Computed values

We ran r²SCAN+rVV10 on PbAl2ZrO6 (10-10) (P-3m1) (t_film = 6.0 Å) and found that its ionization potential is 5.40 eV.

We ran HISS+SOC on a (010) film of TlCdSb (about 10 Å thick) (remark: doubtful: this k-mesh is coarse for a metal) and found that its ionization potential is 4.31 eV.